First-principles data

formula	space group	method	result
UCo2Ge2	I4/mmm	r²SCAN	average net Bader charge per U atom 1.57 e; average net Bader charge per Co atom -0.29 e; average net Bader charge per Ge atom -0.50 e
NaMn3Br8	C2/m	r2SCAN+U+rVV10	average net Bader charge per Na atom 0.86 e; average net Bader charge per Mn atom 1.38 e; average net Bader charge per Br atom -0.62 e
KBeCl3	C2/m	r2SCAN+rVV10	average net Bader charge per K atom 0.88 e; average net Bader charge per Be atom 1.72 e; average net Bader charge per Cl atom -0.87 e
RbMgCl3	P63/mmc	r2SCAN+rVV10	average net Bader charge per Rb atom 0.89 e; average net Bader charge per Mg atom 1.74 e; average net Bader charge per Cl atom -0.88 e